Task: estimate the PBE result for cubic RbCdF3 (Pm-3m).
Answer: crystallographic density D_x 4.636 g/cm³, mean nearest-neighbor separation 2.438 Å, unit cell dimension a 4.503 Å and average distance from the Rb site to its 12 nearest neighbors 3.184 Å
Experiment gives RbCdF3 (Pm-3m) a density of 4.971 g/cm³ (perovskite (cubic), 298 K, X-ray) and a = 4.399 Å (cubic perovskite).

Task: estimate the PBE result for AgSbSe2 (P3m1).
Answer: crystallographic density D_x 5.196 g/cm³, mean nearest-neighbor separation 2.636 Å, unit cell dimension a 4.758 Å, unit-cell parameter c 6.316 Å and average distance from the Ag site to its 4 nearest neighbors 2.776 Å
In experiments on AgSbSe2 (halite, Fm-3m), the density is 6.6 g/cm³.